At the AM05 level, the strontium nitride SrN₆ (space group Fddd) shows a lowest optical phonon at the zone centre (negative if imaginary) of 54.58 cm⁻¹.
At the rVV10 level, HfSSe (space group P3m1) (under 1 GPa pressure) shows a lowest optical phonon at the zone centre (negative if imaginary) of 21.73 cm⁻¹.
According to DFT (r2SCAN), ordered Ta₀.₅Nb₀.₅W₃ (space group P4/mmm) has a lowest optical phonon at the zone centre (negative if imaginary) of 129.0 cm⁻¹.
At the HISS level, ZnGa₂SiAs₄ (space group I4̄2m) ((100)-plane biaxial strain: -2%) shows a lowest optical phonon at the zone centre (negative if imaginary) of 85.82 cm⁻¹.
At the hybrid DFT (HSE06) level, BaLaZn₂Ga₂ intermetallic (space group P3̄m1) shows a lowest optical phonon at the zone centre (negative if imaginary) of 49.89 cm⁻¹.
According to PBEsol+SOC, MgZrAuPd intermetallic (space group F4̄3m) has a lowest optical phonon at the zone centre (negative if imaginary) of 67.23 cm⁻¹.
At the DFT (PBEsol) level, Ga₄As₂BiP (space group I4̄) ((110)-plane biaxial strain: -0.8%) shows a lowest optical phonon at the zone centre (negative if imaginary) of 57.11 cm⁻¹.
At the BEEF-vdW level, berndtite (SnS₂) (space group P3̄m1) ((101̄0)-plane biaxial strain: +1.6%) shows a lowest optical phonon at the zone centre (negative if imaginary) of 179.6 cm⁻¹.